Pb3C2Ge [P3m1] by DFT-PBE => a-axis lattice constant 3.983 Å, unit cell dimension c 10.33 Å
Li5AgCl6 [C2/m] by DFT (LDA) => a-axis lattice constant 18.65 Å, b-axis length 3.569 Å, unit cell dimension c 6.213 Å